DFT results

| Crystal | Space group | System | Theory | Remark | Largest shift of a host atom [Å] |
|---|---|---|---|---|---|
| Y5Ni2Te | Fmmm | neutral oxygen interstitial defect, 32-atom cell | r²SCAN | - | 0.216 |
| InGa2B2Sb5 | Cm | neutral Cu interstitial, 30-atom cell | GGA-PBEsol | - | 0.630 |
| La4Ir3Cu | Pmm2 | neutral Ir vacancy (site 3 of 3), 32-atom cell | r²SCAN | - | 0.170 |
| Sr2InTaO6 | C2/m | neutral Li interstitial, 30-atom cell | r²SCAN | - | 0.634 |
| Ti5Si | R32 | neutral nitrogen interstitial defect, 24-atom cell | r²SCAN | - | 0.248 |
| Ba4SrIn6 | P-6m2 | neutral nitrogen interstitial defect, 33-atom cell | r²SCAN | - | 0.468 |
| Ca2LaFeO6 | R-3 | neutral missing oxygen atom, 40-atom cell | r²SCAN | not the ground state | 0.639 |
| Y6FeIn2 | P-62m | neutral antisite indium on the yttrium sublattice (14-fold site), 27-atom cell | GGA-PBEsol | - | 0.332 |
| Sr3Ni3Ga4 | R3m | neutral oxygen interstitial defect, 30-atom cell | r²SCAN | - | 0.222 |
| La2Pd2Bi | P4/mbm | neutral Bi vacancy, 30-atom cell | r²SCAN | - | 0.132 |
| CuInW2O8 | P2 | neutral tungsten self-interstitial, 24-atom cell | HSE | - | 1.901 |
| MgPb2SnTe4 | P2/m | neutral magnesium self-interstitial, 32-atom cell | r²SCAN | - | 0.534 |